[r2SCAN] Nb₂Pd₉Sb [P4/mmm, No. 123]: number of electrons in occupied 5p states per Sb atom = 3.4, occupied Sb 5p band center relative to the Fermi level = -4.02 eV
[r²SCAN+U] ZnIn₂VO₆ [P1, No. 1]: number of electrons in occupied 3d states per Zn atom = 9.9, zinc 3d band centre (filled states only, valence band top at zero) = -5.43 eV, number of electrons in occupied 5s states per In atom = 0.5, indium 5s band centre (filled states only, valence band top at zero) = -6.03 eV, number of electrons in occupied 5p states per In atom = 0.7, indium 5p band centre (filled states only, valence band top at zero) = -4.54 eV
[r²SCAN+rVV10] NbWTe4 [Cm]: number of electrons in occupied 4d states per Nb atom = 4.4, occupied Nb 4d band center relative to the Fermi level = -2.27 eV, number of electrons in occupied 5d states per W atom = 5.1, occupied W 5d band center relative to the Fermi level = -2.44 eV, number of electrons in occupied 5s states per Te atom = 1.8, occupied Te 5s band center relative to the Fermi level = -11.32 eV
[r2SCAN] Ag₄Zn₈In [Pmm2, No. 25]: number of electrons in occupied 5p states per In atom = 2.6, occupied In 5p band center relative to the Fermi level = -3.40 eV
[r2SCAN] Ba₄La₂Ti₃Nb₂O₁₈ [R3̄m, No. 166]: number of electrons in occupied 5p states per Ba atom = 5.9, barium 5p band centre (filled states only, valence band top at zero) = -10.24 eV, number of electrons in occupied 5d states per La atom = 1.1, lanthanum 5d band centre (filled states only, valence band top at zero) = -2.67 eV, number of electrons in occupied 4f states per La atom = 0.2, lanthanum 4f band centre (filled states only, valence band top at zero) = -1.64 eV
[r2SCAN] TaMo₂B₂ [P4/mbm, No. 127]: number of electrons in occupied 5d states per Ta atom = 3.8, occupied Ta 5d band center relative to the Fermi level = -3.46 eV, number of electrons in occupied 4d states per Mo atom = 5.2, occupied Mo 4d band center relative to the Fermi level = -3.64 eV, number of electrons in occupied 2p states per B atom = 2.5, occupied B 2p band center relative to the Fermi level = -4.70 eV
[r²SCAN+rVV10] C10H8Cl2N2OSV [P-1]: number of electrons in occupied 2p states per N atom = 3.2, nitrogen 2p band centre (filled states only, valence band top at zero) = -5.55 eV, number of electrons in occupied 1s states per H atom = 0.6, hydrogen 1s band centre (filled states only, valence band top at zero) = -6.56 eV, number of electrons in occupied 3d states per V atom = 3.2, vanadium 3d band centre (filled states only, valence band top at zero) = -3.17 eV
[r2SCAN] Sc₁₁Ir₄Sn₉ [Cmmm, No. 65]: number of electrons in occupied 3d states per Sc atom = 1.9, occupied Sc 3d band center relative to the Fermi level = -2.27 eV, number of electrons in occupied 5d states per Ir atom = 8.1, occupied Ir 5d band center relative to the Fermi level = -2.96 eV, number of electrons in occupied 5s states per Sn atom = 1.4, occupied Sn 5s band center relative to the Fermi level = -8.04 eV
[r2SCAN] ZrMn₆Ga₆ [Imm2, No. 44]: number of electrons in occupied 4d states per Zr atom = 3.1, occupied Zr 4d band center relative to the Fermi level = -2.26 eV, number of electrons in occupied 3d states per Mn atom = 5.7, occupied Mn 3d band center relative to the Fermi level = -2.80 eV, number of electrons in occupied 4s states per Ga atom = 1.2, occupied Ga 4s band center relative to the Fermi level = -6.64 eV
[r2SCAN] Y₂Ni₃RuGe₄ [P4̄m2, No. 115]: number of electrons in occupied 4d states per Y atom = 2.1, occupied Y 4d band center relative to the Fermi level = -2.91 eV, number of electrons in occupied 3d states per Ni atom = 8.9, occupied Ni 3d band center relative to the Fermi level = -2.30 eV, number of electrons in occupied 4d states per Ru atom = 7.5, occupied Ru 4d band center relative to the Fermi level = -2.51 eV
[r²SCAN+rVV10] GeAs2Se4 [R-3m]: number of electrons in occupied 4s states per Ge atom = 1.8, germanium 4s band centre (filled states only, valence band top at zero) = -6.98 eV, number of electrons in occupied 4p states per Ge atom = 2.0, number of electrons in occupied 4s states per As atom = 1.9, arsenic 4s band centre (filled states only, valence band top at zero) = -10.56 eV, number of electrons in occupied 4p states per As atom = 2.7
[r2SCAN] Sc₆PdIn₅ [Cmmm, No. 65]: number of electrons in occupied 5p states per In atom = 2.5, occupied In 5p band center relative to the Fermi level = -2.44 eV